Simulation summary

| crystal | case | method | remark | result |
|---|---|---|---|---|
| a Si dangling bond (backed by two Si and one O) with added NH2 near the interface of HfO2 on Si(001) | 0.5 Å into the Si from interface 1, the upper (001) face of Si against HfO2 | HSE06 | one site in one model; the site was built around H, so may be tight; a lower structure may be missing; not checked against measurements | binding energy (positive if bound) relative to a free NH2 radical (charge 0 before and after) 3.97 eV; binding energy (positive if bound) relative to a free NH2 radical (Fermi level at the VBM of Si) 3.68 eV; binding energy (positive if bound) relative to a free NH2 radical (Fermi level at mid-gap of Si) 3.97 eV; binding energy (positive if bound) relative to a free NH2 radical (Fermi level at the CBM of Si) 3.87 eV |
| Si dangling bond (backed by one Ge, one O and one Si) with added NH2 near the interface of HfO2/SiO2 on Si0.75Ge0.25(001) strained to Si | 0.6 Å into Si0.75Ge0.25 from interface 1 (top (001) face of Si0.75Ge0.25, in contact with SiO2) | HISS | one site in one model; the site was built around H, so may be tight; a lower structure may be missing; not checked against measurements | binding energy (positive if bound) relative to a free NH2 radical (charge 0 before and after) 3.97 eV; binding energy (positive if bound) relative to a free NH2 radical (Fermi level at the VBM of Si0.75Ge0.25) 3.63 eV; binding energy (positive if bound) relative to a free NH2 radical (Fermi level at mid-gap of Si0.75Ge0.25) 3.97 eV; binding energy (positive if bound) relative to a free NH2 radical (Fermi level at the CBM of Si0.75Ge0.25) 3.97 eV |